{"formula": "rock-salt sodium fluoride", "sg": "Fm-3m, no. 225", "case": "+3% biaxial strain in the (111) plane, other dimensions held", "xc": "HSE06 hybrid DFT", "calculated E_g [eV]": 8.23, "experiment": "unstrained NaF (NaCl structure, Fm-3m): band gap = 12.0 eV (approximate value)"}
{"formula": "Sc3Co2Ga", "sg": "P4/mmm", "xc": "DFT (PBEsol)", "average volume per atom [Å³/atom]": 15.8}
{"formula": "NiCoSe2", "sg": "R-3m, no. 166", "xc": "SCAN", "net magnetic moment μ [Bohr magnetons per atom]": 0.20}
{"formula": "AlN", "sg": "Fm-3m", "case": "-1.2% biaxial strain in the (001) plane", "xc": "r2SCAN+D3(BJ)-ATM", "E_strain [meV atom⁻¹]": 4.048, "average in-plane stress (tensile positive) [GPa]": -6.798}